First-principles data

gaseous CClI, name: chloroiodomethylene by ωB97X-D3(BJ) -> Hirshfeld atomic charge of C -0.10 e, Hirshfeld atomic charge of Cl 0.05 e, Hirshfeld atomic charge of I 0.05 e
Ta-doped SnO2 (P42/mnm, 2.08% of Sn sites substituted, 5.7×10²⁰ cm⁻³), periodically doped with neutral impurities, r2SCAN cell parameters from before doping, excluding SOC by LAK on r2SCAN geometries (remark: not checked against measurements) -> E_F − E_C (rigid-band approximation, undoped host at the same electron concentration) 0.861 eV, Fermi-level DOS of the undoped crystal in the rigid-band approximation (RBA) at the same electron density n 1.2e+21 per eV per cm³
reaction Rh(acac)(CO)2* → Rh(CO)2* + acac* on Rh(111) precovered with 5.1 O per nm², 1.57 nm² cell, acac: acetylacetonate by harmonic transition-state theory on RPBE//rev-vdW-DF2 (remark: the barrier may be too high, as the path starts above the reactants' lowest state; may be too fast, as any rise to the separated fragments isn't counted; the reactant is unbound in this method, so this means little) -> log₁₀ of the forward rate constant k_f (s⁻¹) at 200 °C 0.7, log₁₀ of the forward rate constant k_f (s⁻¹) at 300 °C 3.1, log₁₀ of the forward rate constant k_f (s⁻¹) at 400 °C 4.8
NiSi [Pmmn], r2SCAN structure, axes a < b < c by r2SCAN + Boltzmann transport with a constant mean free path (remark: this method missed its lab check; the mean Hall coefficient's sign depends on the scattering that is assumed) -> low-field Hall coefficient R_0 for H ∥ a at T = 295 K -1.37 ×10⁻¹⁰ m³/C, ordinary Hall effect (OHE) coefficient in a weak b-axis magnetic field at 295 K (negative for electrons) -3.79 ×10⁻¹⁰ m³/C, ordinary Hall coefficient R_0 in the low-field limit (T = 295 K, H ∥ c, negative for electrons) 0.142 ×10⁻¹⁰ m³/C, ordinary R_H at 295 K (low-field limit, directional average, negative if electron-like) -1.67 ×10⁻¹⁰ m³/C
β-Si3N4 (0001) surface with NH2 and NH densities of 6.0 and 6.0 nm⁻², respectively, reaction N-H* + SiH3(NiPr2) → N-SiH3* + HNiPr2 (first ligand exchange), slab model with a 1.50 nm² lateral cell by r2SCAN+rVV10 (remark: not checked against measurements) -> ΔE_ads before reaction (negative if bound) -0.54 eV, overall reaction energy, from separated reactants to separated products -0.43 eV, reaction energy excluding product desorption (separated reactants to adsorbed products) -0.69 eV, product desorption energy 0.26 eV
amorphous gallium-zinc oxide (1:1 Ga:Zn), Ga atom (neighbours O at 1.86, 1.90 and 1.92 Å; nearest metal Zn at 2.92 Å; 1.91 Å from the defect) with the most spin in its sphere at an O vacancy (charge +1; the missing O was bonded to 1 Ga and 3 Zn; nearest metals Ga at 1.9 Å, Zn at 2.5 Å, Zn at 2.6 Å, Zn at 2.7 Å and Ga at 3.6 Å) by LAK on r2SCAN geometries (remark: not checked against measurements; a learned potential made the glass; the isotropic part lacks core polarization; this form is never the stable one in HSE06) -> isotropic hyperfine parameter for ⁶⁹Ga 3334 MHz, smallest-magnitude ⁶⁹Ga A-tensor principal value 3255 MHz, ⁶⁹Ga hyperfine principal value (intermediate in magnitude) 3256 MHz, principal ⁶⁹Ga hyperfine coupling constant of largest magnitude 3491 MHz
gas-phase dissociation GeCl2(thf) → GeCl2 + THF, thf: tetrahydrofuran by r2SCAN-D4//ωB97X-D3(BJ) (remark: not checked against measurements) -> BDE at 0 K 0.82 eV
reaction TaI5(g) + 13/2 SiH3Cl(g) → TaSi2(s) + 5/4 SiI4(g) + 13/4 SiH2Cl2(g) + 13/2 H2(g) by ωB97M(2) with measured sublimation enthalpies and rev-vdW-DF2's formation energy of the solid (remark: the same calculation in ωB97M-V missed its lab check) -> heat of reaction at 298 K (ΔH) -1.95 eV
amorphous SiO2 with 4.1 OH per nm², reaction O-[C3H9Si]* + Ir(acac)3 → O-Ir(acac)2* + [C3H9Si]acac (Ir(acac)3 = tris(acetylacetonato)iridium) at a full inhibitor layer of (dimethylamino)trimethylsilane (bound by SiMe3(NMe2) + H* → SiC3H9* + C2H7N; 2.8 per nm²), 1.45 nm² cell by HSE06-D3(BJ)//r2SCAN+rVV10 (remark: not checked against measurements; crowded by its periodic images; from a constrained structure, not a true saddle; one patch of a glass that a learned potential made; the slab has a lower form) -> activation barrier from the adsorbed state 5.39 eV
Cl-terminated Si(100)-(2×1), one Cl per surface dimer atom, reaction Cl* + Ge2H6 → H* + GeH2(GeH3)Cl, supercell area 1.18 nm², p_gas = 10 Pa by transition-state theory on optB88-vdW//r2SCAN+rVV10 (remark: r2SCAN+rVV10 missed its lab check on sticking probabilities) -> log₁₀ of the net reaction rate per surface site (s⁻¹) at 150 °C, side reactions ignored -13.5, log₁₀ of the net reaction rate per surface site (s⁻¹) at 250 °C, side reactions ignored -10.9, log₁₀ of the net reaction rate per surface site (s⁻¹) at 350 °C, side reactions ignored -9.1, log₁₀ of the net reaction rate per surface site (s⁻¹) at 450 °C, side reactions ignored -7.8
tetragonal (P42/nmc) ZrO2 with Ge on 6.25% of the cation sites, clamped to the polar phase's (111) plane at -3% biaxial strain, in its own lowest orientation, one quasi-random Zr30Ge2O64 cell by DFT-PBEsol (remark: the same calculation in r2SCAN+rVV10 missed its lab check; the tetragonal cell is distorted, and is tetragonal only on average) -> energy relative to the antipolar Pbca film -55.8 meV per formula unit
polar o-HfO2 (101) (bulk Pmn2_1, free-standing slab, 4 cation layers), indexing cell: 3.4 × 5.1 × 3.8 Å, surfaces: bare, face naming: by as-cut polarization by r2SCAN+rVV10 (remark: not checked against measurements; the film left that phase as it relaxed, and what it became depends on the search) -> surface excess energy per unit area relative to the parent crystal, averaged over both sides 1.720 J/m², energy with respect to the bulk monoclinic (P21/c) phase 811.2 meV per cation, difference in vacuum energy level, positively poled face minus negatively poled face 0.00 eV
amorphous In-Ga oxide (In:Ga = 1:1), O atom (bonded to 2 In and 2 Ga; to 1 In and 2 Ga without the defect; 2.96 Å from the defect) at an O vacancy (charge 0; the missing O was bonded to 3 In; nearest metals In at 1.7 Å, In at 1.9 Å, In at 2.6 Å, Ga at 3.4 Å and Ga at 3.5 Å) by LAK on r2SCAN geometries (remark: such values missed their lab check; a learned potential made the glass) -> ¹⁷O quadrupolar coupling constant C_Q -2.66 MHz
gas-phase ion-pair formation e⁻ + TiCpBr → TiBr⁺ + Cp⁻ + e⁻ by PBE0-D3(BJ)//ωB97X-D3(BJ) (remark: not checked against measurements) -> thermochemical threshold E_th(0 K) 9.85 eV
dissociation of SiCl3N(CH3)2* into SiCl2N(CH3)2* and Cl* on Si-terminated hexagonal MoSi2(10-11) by r2SCAN+rVV10//rev-vdW-DF2 (remark: not checked against measurements) -> ΔE_r (each adsorbed species calculated separately) -1.31 eV
amorphous In-Ga-Zn oxide (In:Ga:Zn = 10:1:1), O atom (bonded to 3 In and 1 Zn; 3.28 Å from the defect) at an O vacancy holding one H (charge +1; as H on metal; the missing O was bonded to 3 In; nearest metals In at 2.1 Å, In at 2.3 Å, In at 2.4 Å, In at 2.9 Å and Zn at 3.2 Å) by LAK on r2SCAN geometries (remark: such values missed their lab check; a learned potential made the glass) -> ¹⁷O quadrupolar coupling constant C_Q 3.08 MHz